DFT results

PBEsol in Quantum ESPRESSO on VASP's geometries predicts that a SnS-type PbSnSeTe monolayer with Sn and Se on top and Pb and Te on the bottom (coherent switching, fixed cell) (remark: not checked against measurements) has a switching barrier of 21.24 meV per 4-atom cell.